{"compound": "gallium antimonide", "space_group": "F-43m, cubic", "system": "boron on a gallium site at a coherent twin boundary (CTB) on (111), a rotation twin, charge 0", "method": "r²SCAN", "Bader charge of B at the site nearest the fault plane [e]": -0.33, "distance between boron and its closest atom, for B on the site nearest the fault plane [Å]": 2.368, "Bader charge of B far from the fault [e]": -0.33, "shortest interatomic distance to B at a site far from the fault [Å]": 2.369, "V_rel (far from the fault) [Å³]": -25.2}
{"compound": "a-InZnO (In:Zn = 5:1)", "system": "O atom (neighbours Zn at 1.88 Å (which has 4 O), Zn at 1.90 Å (4 O), In at 2.04 Å (3 O); 3.71 Å from the defect) at an O vacancy (charge +1; the missing O was bonded to 1 In and 2 Zn; nearest metals In at 1.7 Å, Zn at 2.1 Å, Zn at 2.7 Å, In at 3.6 Å and In at 3.6 Å)", "method": "HSE06 on r2SCAN geometries", "remark": "a learned potential made the glass; this form is never the stable one in HSE06", "atomic s spin population ρs in the PAW sphere [electrons]": 0.003, "np↑ − np↓ within the atomic PAW sphere [electrons]": 0.051}
{"compound": "amorphous HfO₂/amorphous In₃GaZn₂O₈ heterostructure", "system": "model's only O atom bonded to four Zn in the amorphous In3GaZn2O8 in a stack", "method": "PBEsol on HSE06 geometries", "remark": "atoms' shifts narrowly missed their lab check; one small model of the interface", "initial-state O 1s core-level shift relative to the mean line inside amorphous In₃GaZn₂O₈ [eV]": 0.35}
{"compound": "low-density amorphous InGaZnO₄ (5.24 g/cm³)", "system": "O atom (bonded to 1 In, 2 Ga and 1 Zn; to 1 In and 2 Ga without the defect; 2.95 Å from the defect) at an O vacancy holding one H (charge -1; as H on metal; the missing O was bonded to 2 In and 1 Zn; nearest metals In at 1.6 Å, In at 1.8 Å, Zn at 2.2 Å, Zn at 2.6 Å and In at 3.4 Å)", "method": "LAK on r2SCAN geometries", "remark": "such values missed their lab check; a learned potential made the glass; metals trap two of the electrons, and in HSE06 such forms are almost never as stable as charge +1", "¹⁷O QCC (C_Q) [MHz]": -3.12}